Simulation summary

r2SCAN + defect scattering theory gives titanium monosilicide in Pnma (remark: not checked against measurements; this defect holds the excess only below a site fraction of about 2e-10 at 400 °C; only the initial slope, as a whole at.% may add far less) a vacancy resistivity per at.% of Ti in excess of stoichiometry, dilute limit, for vacant Si sites of 276 μΩ cm.

PBEsol + defect scattering theory gives TiSi2 in Cmcm (remark: not checked against measurements; this defect holds the excess only below a site fraction of about 8e-04 at 400 °C) an off-stoichiometry residual resistivity coefficient per at.% Ti excess at low defect concentration, for V_Si vacancies on the 4c site with a shortest contact to Si (2.38 Å) of 116 μΩ cm.